1. C on O's site near the interface of amorphous SiO2 on amorphous InGaZnO4 (model 2), 3.7 Å into the amorphous InGaZnO4 from interface 1: TASK (remark: one site in one model; shallow levels aren't counted; includes a wider rearrangement of the stack) stable charge state at the VBM of amorphous InGaZnO4 6 e, stable defect charge for the Fermi level at the bottom of the conduction band of amorphous InGaZnO4 4 e